DFT results

compound  theory  remark  result
Na2O(110)/MgSc2S4(110) interface  r2SCAN+rVV10 with HSE06 band edges  -  valence offset (film less substrate) 1.60 eV; conduction offset (film less substrate) 2.59 eV
CuTe(001)/CaMg2Sb2(0001) stack  r2SCAN+rVV10  this method failed a lab check: work of separation  work of separation 0.462 J/m²
Pt(100)/PtO2(110) stack  r2SCAN+rVV10  -  shortest distance across 1.98 Å; interface dipole -1.35 eV
Cr2O3(0001) covered by Nb2AlC(0001)  r2SCAN+rVV10 with HSE06 band edges  this method failed a lab check: a barrier's change between two metals on one substrate  electron barrier 0.913 eV; hole barrier 3.63 eV
KLaO2(10-14)/Sr2TiO4(001) stack  r2SCAN+rVV10  -  work of separation 1.53 J/m²; shortest distance across 2.40 Å; interface dipole 0.0449 eV
Ir(110)/ZrAl3(001) stack  r2SCAN+rVV10  -  work of separation 5.79 J/m²; shortest distance across 2.39 Å; contact potential 0.870 eV
P63/mmc Zn(0001) on P-4m2 AlInAs2(100) [zincblende (110)]  r2SCAN+rVV10  -  shortest distance across 2.50 Å; interface dipole -0.300 eV
Pmmn Ag3Sn(100) on I4/mcm Hf2Ge(112)  r2SCAN+rVV10  -  work of separation 2.68 J/m²; shortest distance across 2.67 Å; contact potential 1.25 eV
YOI/InSe heterobilayer  r2SCAN+rVV10 with HSE06 band edges  this method failed a lab check: barrier for holes  hole barrier from the lower sheet into the upper 0.405 eV
interface of GaP0.9375As0.0625 with Ga0.6875Al0.3125P, (110) orientation, at the in-plane lattice constant of GaP  HSE06 with spin–orbit coupling  -  electron barrier from the first layer into the second -0.179 eV; hole barrier from the first layer into the second 0.239 eV; calculated first layer's gap 2.15 eV; calculated second layer's gap 2.21 eV
amorphous Hf0.7Sc0.3O1.35N0.34 on GaN  r2SCAN meta-GGA  a learned potential made the glass  insulator density 7.73 g/cm³; insulator's optical permittivity 4.65
HfO2 with a Pt3Ir metal gate  r2SCAN meta-GGA  a learned potential made the glass; this method failed a lab check: effective work function on HfO₂  effective work function 5.00 eV
Zn(0001)/1L-WSi2N4 contact  r2SCAN+rVV10  -  unrelaxed work of separation 0.363 J/m²; spacing 3.41 Å; work function of the contact 4.18 eV; change of vacuum level on adding the sheet -0.358 eV
hexagonal C(0001)/AgScO2(0001) stack  r2SCAN+rVV10  -  shortest distance across 2.40 Å; interface dipole 0.182 eV
AlP(100)/KLaO2(10-14) stack, lattice match 2  r2SCAN+rVV10  -  work of separation 1.63 J/m²; shortest distance across 1.78 Å; interface dipole 3.36 eV
VN(100)/1L-arsenene contact  r2SCAN+rVV10  -  unrelaxed work of separation 0.605 J/m²; spacing 2.87 Å; work function of the contact 3.77 eV; change of vacuum level on adding the sheet 0.223 eV
PbF2(111)/SnSb2Te4(0001) interface  r2SCAN+rVV10 with HSE06 band edges  -  valence offset (film less substrate) -2.43 eV; conduction offset (film less substrate) 2.78 eV
CoSi2(110)/RuTe2(110) stack  r2SCAN+rVV10  this method failed a lab check: work of separation  work of separation 1.96 J/m²
Li3As(0001)/AlSb(111)A interface, lattice match 2  r2SCAN+rVV10 with HSE06 band edges  -  valence offset (film less substrate) -0.114 eV; conduction offset (film less substrate) -0.587 eV
Fm-3m AgBr(100) on F-43m GaAs(100)  r2SCAN+rVV10  -  work of separation 0.792 J/m²; shortest distance across 2.65 Å; interface dipole -0.591 eV
Rb2PtS2(013)/AlGaAs2(100) [zincblende (110)] stack, lattice match 4  r2SCAN+rVV10  -  work of separation 0.651 J/m²; shortest distance across 2.34 Å; interface dipole -1.48 eV
MgAl2Se4(0001)/NdNbO4(22-1) interface  r2SCAN+rVV10 with HSE06 band edges  4f levels left out  valence offset (film less substrate) 2.85 eV; conduction offset (film less substrate) -0.380 eV
RbBr(110)/Si(110) stack, lattice match 3  r2SCAN+rVV10  -  work of separation 0.318 J/m²; shortest distance across 2.40 Å; interface dipole -2.33 eV
YPt3(100)/α-W(100) stack  r2SCAN+rVV10  -  work of separation 5.39 J/m²; shortest distance across 2.49 Å; contact potential 0.749 eV
Zr2InN(0001)/InP(111)B stack, lattice match 2  r2SCAN+rVV10  -  shortest distance across 2.57 Å; interface dipole -0.550 eV
SnO2(110)/SrTiO3(110) stack  r2SCAN+rVV10  -  work of separation 1.05 J/m²; shortest distance across 2.03 Å; interface dipole 1.02 eV
CH/arsenene heterobilayer  r2SCAN+rVV10 with HSE06 band edges  this method failed a lab check: barrier for holes  hole barrier from the lower sheet into the upper -0.265 eV
interface of β-Ga0.5Al1.5O3 with β-AlGaO3, (001) orientation, at the in-plane lattice constant of β-Ga0.5Al1.5O3  a dielectric-dependent hybrid with spin–orbit coupling  this method failed a lab check: barrier for holes  hole barrier from the first layer into the second -0.165 eV
BaMoO4(112) covered by Yb(100), lattice match 2  r2SCAN+rVV10 with HSE06 band edges  this method failed a lab check: a barrier's change between two metals on one substrate  electron barrier 0.645 eV; hole barrier 4.88 eV
Mo(110) on KCl(001) (rock salt structure)  r2SCAN+rVV10 with HSE06 band edges  -  electron barrier 2.23 eV
Pt(111) on ZnWO4(010) (wolframite structure)  r2SCAN+rVV10  this method failed a lab check: a work of adhesion's change between two substrates  work of separation 0.820 J/m²; work of adhesion (at most twice the metal's surface energy) 0.817 J/m²; contact angle 128 degrees
GeH/WSe2 heterobilayer  r2SCAN+rVV10  -  binding energy 10.0 meV/Å²; spacing 2.71 Å; interface dipole 0.00620 eV